asymmetric Σ17 (1 -5 5)/(-7 -1 1) boundary between fluorite CoSi2 grains misoriented by 61.9° with carbon in interstitial boundary sites, stability rank 2 (of 107 sites, from the most stable down) by ML interatomic potential, 0.99 solute atoms per nm² of area by RPBE (remark: not checked against measurements; may depend on the cell's size) => E(segregated) − E(most stable site in bulk CoSi2) -0.74 eV